Simulation summary

With r2SCAN on HSE06 geometries, we obtain for the In-Nb pair (In_Hf–Nb_Hf) in m-hafnium(IV) oxide (charge +1, spin 1/2, about C1 symmetry, nucleus: O with 3 Hf at 2.04 to 2.19 Å, 2.71 Å from the atom with the most spin) a N↑ − N↓ in the atom's Voronoi cell of 0.077 electrons.

Calculations on a Re-for-Si substitution in 4H-carborundum (4H polytype, charge +2, spin 1/2, on the quasi-cubic site of Si, about C1 symmetry, nucleus: Si with 4 C at 1.87 to 1.94 Å, 3.18 Å from the atom with the most spin) with hybrid DFT (HSE06) yield a N↑ − N↓ in the atom's Voronoi cell of 0.015 electrons, a net s-electron spin within the atom's projector augmented-wave sphere of 0.003 electrons, a local p-channel spin population (PAW-sphere projection) of 0.008 electrons and a d contribution to the site's PAW-sphere spin magnetisation of 0.001 electrons.